First-principles data

Task: estimate the r²SCAN result for an In vacancy near the interface of Al2O3 on As-terminated In0.5Ga0.5As(001) (2.3 Å into the In0.5Ga0.5As from interface 2, the lower As-terminated (001) face of In0.5Ga0.5As against Al2O3, at a site bonded to 4 As) (remark: one site in one model; one charge is only metastable; includes a wider rearrangement of the stack; the same calculation in HSE06 missed its lab check).
Answer: thermodynamic charge transition level ε(-2/-3) referenced to the In₀.₅Ga₀.₅As valence band maximum 0.96 eV